Calculated properties

## monoclinic HfO2 [P21/c], Ca on Hf's site next to Nb on Hf's site, charge -1, atom: Nb with 7 O at 1.87 to 2.28 Å, part of the defect
HSE06 ΔSCF on r2SCAN geometries results
remark: such values missed their lab check, which had only other elements
core-level Nb 3d binding-energy shift (relative to Nb on Hf's site at charge +1): -0.63 eV